Simulation summary

When the Hf₃Al₂ (100) surface (#136) (11.2 Å thick film) is calculated with r2SCAN meta-GGA, the work function is 3.81 eV.

When the Ga₅As₃Sb₂ (100) surface (#119) (4.1 Å thick film) is calculated with MS-PBEl, the calculated band gap is 1.01 eV. In experiments on GaAs0.6Sb0.4 (alloy, F-43m), the band gap is 0.95 eV (298 K, E0 transition; flash-evaporated films and bulk samples, optical measurement).

When Y₃PSbAs (#12) is calculated with BEEF-vdW (remark: doubtful: it includes the strain energy of another functional's geometry), the energy of mixing from Y3PSb2 and Y3PAs2 in the P-3m1 structure is 22.61 meV/atom.

We ran r2SCAN meta-GGA on a Te-for-Br substitution in a sheet of ScBr₃ (substituted fraction x = 1/24) and found that its net spin moment of the cell is 1 μB and its largest spin moment on one atom is 0.596 μB.

We ran PBEsol+SOC on MgCd₂CuO₄ (#65) and found that its largest spin moment on one atom is 0.534 μB and its largest orbital moment on one atom, in size is 0.030 μB.

When neutral interstitial K in KTlAu₂Te₂ (#164) (24 atoms/cell) is calculated with r2SCAN meta-GGA, the density of states within about 0.4 eV of the Fermi level is 0.160 states/eV per atom.

When Zr₂VCo₃ (#166) is calculated with PBEsol+SOC, the density of states within about 0.4 eV of the Fermi level is 1.065 states/eV per atom.

We ran HSE06 hybrid DFT on a B-for-C substitution (site 4 of 5) in NbWSi₃C₅ (#156) (substituted fraction x = 1/20) and found that its density of states within about 0.4 eV of the Fermi level is 0.217 states/eV per atom.

We ran r²SCAN-L on a free-standing 2D crystal of FeRhSe₂ (#115) (3-layer stack) and found that its density of states within about 0.2 eV of the Fermi level is 0.444 states/eV per atom.

When neutral antisite Ti on the Nb sublattice in Ba₃Nb₂TiO₉ (#164) (30-atom host supercell, chemical potentials taken from the elemental phases) is calculated with DFT (PBEsol), the formation energy is -1.35 eV.

When MgZnSi₂O₆ (#15) is calculated with HISS, the calculated smallest direct gap is 7.204 eV.

When a neutral Hf-on-Ti antisite (next to 6 N) in Hf2Ti2CN3 (R3m) (32-atom cell, from the pure elements) is calculated with DFT (PBEsol), the formation energy is -0.14 eV.

When Fe3CoNi2Ge3 (Amm2) is calculated with HSE06 hybrid DFT (remark: doubtful: it includes the strain energy of another functional's geometry), the formation energy is -0.10 eV per atom.

We ran MS0 on Pt₄Sn (#87) and found that its density of states within about 0.2 eV of the Fermi level is 0.825 states/eV per atom.

We ran r2SCAN meta-GGA on the hcp Co (0001) surface (17.9 Å thick film) and found that its surface energy is 2.24 J/m². Experimentally, Co (β (HCP), P63/mmc) has a mean surface energy of 2.1 J/m².

When VSnS3Se (Ima2) is calculated with r²SCAN+rVV10 (remark: doubtful: it includes the strain energy of another functional's geometry), the formation energy is -0.72 eV per atom.

We ran rev-vdW-DF2 on the (10-11) surface of ScAl2Si2 (P-3m1) (9.3 Å film) and found that its density of states within about 0.2 eV of the Fermi level is 0.382 states/eV per atom.

We ran r²SCAN+SOC on an I-for-S substitution (site 1 of 5) in ZrSn₃S₅Te₃ (#156) (substituted fraction x = 1/15) and found that its density of states within about 0.4 eV of the Fermi level is 0.237 states/eV per atom.

When the (101) surface of HfTaC2 (P4/nmm) (9.0 Å film) is calculated with HSE03 (remark: doubtful: it includes the strain energy of another functional's geometry), the surface energy is 3.96 J/m².

We ran HSE06 hybrid DFT on Ta substituting for Ti in Ti2Rh (I4/mmm) (1 in 18) and found that its density of states within about 0.4 eV of the Fermi level is 0.342 states/eV per atom.

When VPt₆Pd (#123) is calculated with MS1, the density of states within about 0.4 eV of the Fermi level is 0.989 states/eV per atom.

We ran PET-OMat-S (machine-learned potential) on a neutral missing Ge atom (next to 2 Co and 4 Fe) in Fe₅CoGe₆ (#10) (24-atom host supercell, chemical potentials taken from the elemental phases) and found that its formation energy is 1.96 eV.

We ran DFT (PBEsol) on the MnFe₂Ni₂ (110) surface (#123) (6.9 Å thick film) (remark: doubtful) and found that its surface energy is 2.91 J/m².

When a Hf-for-Ti substitution in TiPtNiZn (#119) (substituted fraction x = 1/8) is calculated with r²SCAN+SOC (remark: doubtful: it includes the strain energy of another functional's geometry), the substitution energy is 0.00 eV.

We ran rVV10 on a free-standing 2D crystal of In₄Se₃S (#10) (2-layer stack) and found that its cleavage energy is 0.33 J/m².

We ran DFT (PBEsol) on MnIrSn (#216) and found that its magnetic moment is 1.12 μB per atom.

We ran HSE06+D3 on B7N4P3 (Cm) and found that its lattice constant a is 29.68 Å, its lattice constant b is 2.762 Å, its lattice constant c is 4.124 Å, its density is 2.207 g/cm³, its mean distance to the nearest neighbour is 1.543 Å and its β of the conventional cell is 91.44 °.

We ran DFT (PBEsol) on a neutral H interstitial in Sc₃Ru₂Ni (#123) (24-atom host supercell, chemical potentials taken from the elemental phases) and found that its formation energy is -0.68 eV.

When the Zr₅NbC₅ (100) surface (#12) (14.7 Å thick film) is calculated with r2SCAN meta-GGA, the work function is 3.32 eV.

We ran optPBE-vdW on Cs₂KMoBrCl₅ (#107) (remark: doubtful) and found that its hole mass (harmonic mean over directions) is 3.398 m_e.

When the LaAuO (101) surface (#129) (3.5 Å thick film) is calculated with r2SCAN meta-GGA, the ionization energy is 3.89 eV.

We ran DFT (PBEsol) on the Y₃Te₂S₂ (001) surface (#12) (7.2 Å thick film) and found that its density of states within about 0.2 eV of the Fermi level is 0.346 states/eV per atom.